{"formula": "gaseous W(NtBu)(NMe2)2", "case": "name: (tert-butylimido)bis(dimethylamido)tungsten", "xc": "ωB97M-V without VV10//ωB97X-D3(BJ)", "net dipole moment [D]": 1.37}
{"formula": "free pair of neutral calcium and mercury atoms", "case": "lowest-energy state found, μ > 0 for Hg(δ+) polarity", "xc": "scalar-relativistic r2SCAN", "μ at 1.3 Å separation [D]": -6.30, "μ at 1.4 Å separation [D]": -6.82, "μ at 1.5 Å separation [D]": -7.23, "μ at 1.6 Å separation [D]": -7.57, "μ at 1.8 Å separation [D]": -1.35, "μ at 2 Å separation [D]": -1.54}
{"formula": "gaseous Al(SH)2", "case": "name: bis(sulfanyl)aluminium", "xc": "ωB97M-V without VV10//ωB97X-D3(BJ)", "net dipole moment [D]": 2.26}
{"formula": "free pair of neutral chlorine and rhodium atoms", "case": "lowest-energy state found, μ > 0 for Rh(δ+) polarity", "xc": "scalar-relativistic r2SCAN", "μ at 0.25 Å separation [D]": -0.64, "μ at 0.3 Å separation [D]": -0.19, "μ at 0.35 Å separation [D]": -1.68, "μ at 0.4 Å separation [D]": -0.40, "μ at 0.45 Å separation [D]": -0.36, "μ at 0.5 Å separation [D]": -0.36}